DFT results

crystal  symmetry  theory  bulk modulus [GPa]
CsK5As2  P3m1  PET-OMAD-S (machine-learned potential)  13
dilithium hexafluorozirconate  P$\bar{3}$1m  PET-OMAD-S (machine-learned potential)  58
V$_{3}$FeCo$_{4}$  I4/mmm  MACE-MPA-0 (machine-learned potential)  171
dicesium pentasulfide  C2/m  DFT-PBEsol  20